RPBE on r2SCAN geometries gives Cd in solid solution in IrSi in Pnma (rich limits from the elemental reference phases or the onset of spontaneous vacancy formation, neglecting secondary compound phases) (remark: not checked against measurements) an equilibrium activation energy of diffusion as an interstitial, from its most stable site (Ir-rich) of 3.50 eV and an equilibrium activation energy of diffusion as an interstitial, from its most stable site (Si-rich) of 4.49 eV.
RPBE on r2SCAN geometries gives Pd in solid solution in V2N in P-31m (rich limits from the elemental reference phases or the onset of spontaneous vacancy formation, neglecting secondary compound phases) (remark: not checked against measurements) an equilibrium activation energy of diffusion as an interstitial, from its most stable site (V-rich) of 3.96 eV and an equilibrium activation energy of diffusion as an interstitial, from its most stable site (N-rich) of 5.23 eV.
r2SCAN gives dissolved Pd in NiSi2 in Fm-3m (rich limits set by the pure elements or spontaneous vacancies, ignoring other compounds) (remark: not checked against measurements) an equilibrium activation energy of diffusion as an interstitial, from its most stable site (Ni-rich) of 4.74 eV and an equilibrium activation energy of diffusion as an interstitial, from its most stable site (Si-rich) of 4.57 eV.
RPBE on r2SCAN geometries predicts that dissolved Nb in Pd2Si in P-62m (rich limits set by the pure elements or spontaneous vacancies, ignoring other compounds) (remark: not checked against measurements; a lower, disordered structure isn't counted; this route is in doubt) has an equilibrium activation energy of diffusion as an interstitial, from its most stable site (Pd-rich) of 3.38 eV and an equilibrium activation energy of diffusion as an interstitial, from its most stable site (Si-rich) of 3.44 eV.
PBEsol on r2SCAN geometries gives Au in solid solution in TiSi2 in Cmcm (rich limits from the elemental reference phases or the onset of spontaneous vacancy formation, neglecting secondary compound phases) (remark: not checked against measurements) an equilibrium activation energy of diffusion as an interstitial, from its most stable site (Ti-rich) of 6.09 eV and an equilibrium activation energy of diffusion as an interstitial, from its most stable site (Si-rich) of 5.08 eV.
optB86b-vdW on r2SCAN geometries predicts that Fe in solid solution in NbSi2 in P6_222 (rich limits from the elemental reference phases or the onset of spontaneous vacancy formation, neglecting secondary compound phases) (remark: not checked against measurements) has an equilibrium activation energy of diffusion as an interstitial, from its most stable site (Nb-rich) of 2.87 eV and an equilibrium activation energy of diffusion as an interstitial, from its most stable site (Si-rich) of 3.35 eV.
optB86b-vdW on r2SCAN geometries gives Zn in solid solution in TiSi in Pnma (rich limits from the elemental reference phases or the onset of spontaneous vacancy formation, neglecting secondary compound phases) (remark: not checked against measurements) an equilibrium activation energy of diffusion as an interstitial, from its most stable site (Ti-rich) of 6.05 eV and an equilibrium activation energy of diffusion as an interstitial, from its most stable site (Si-rich) of 4.51 eV.
r2SCAN predicts that Mg in solid solution in IrO2 in P4_2/mnm (rich limits from the elemental reference phases or the onset of spontaneous vacancy formation, neglecting secondary compound phases) (remark: not checked against measurements; this route is in doubt) has an equilibrium activation energy of diffusion as an interstitial, from its most stable site (Ir-rich) of 3.13 eV and an equilibrium activation energy of diffusion as an interstitial, from its most stable site (O-rich) of 5.98 eV.
RPBE on r2SCAN geometries predicts that dissolved Pd in Ni2Si in Pnma (rich limits set by the pure elements or spontaneous vacancies, ignoring other compounds) (remark: not checked against measurements; this route is in doubt) has an equilibrium activation energy of diffusion as an interstitial, from its most stable site (Ni-rich) of 3.80 eV and an equilibrium activation energy of diffusion as an interstitial, from its most stable site (Si-rich) of 4.57 eV.
PBEsol on r2SCAN geometries predicts that dissolved Au in Ta2C in P-3m1 (rich limits set by the pure elements or spontaneous vacancies, ignoring other compounds) (remark: not checked against measurements) has an equilibrium activation energy of diffusion as an interstitial, from its most stable site (Ta-rich) of 6.68 eV and an equilibrium activation energy of diffusion as an interstitial, from its most stable site (C-rich) of 7.68 eV.
PBEsol on r2SCAN geometries predicts that Be in solid solution in TiC in Fm-3m (rich limits from the elemental reference phases or the onset of spontaneous vacancy formation, neglecting secondary compound phases) (remark: not checked against measurements) has an equilibrium activation energy of diffusion as an interstitial, from its most stable site (Ti-rich) of 2.40 eV and an equilibrium activation energy of diffusion as an interstitial, from its most stable site (C-rich) of 2.09 eV.
optB86b-vdW on r2SCAN geometries predicts that Ti in solid solution in Ta4N5 in I4/m (rich limits from the elemental reference phases or the onset of spontaneous vacancy formation, neglecting secondary compound phases) (remark: not checked against measurements) has an equilibrium activation energy of diffusion as an interstitial, from its most stable site (Ta-rich) of 5.23 eV and an equilibrium activation energy of diffusion as an interstitial, from its most stable site (N-rich) of 7.76 eV.